Computed values

rVV10 predicts that Sn3S4Se2 (space group No. 12) (remark: doubtful) has a hole eff. mass (directional harmonic avg.) of 0.609 m_e.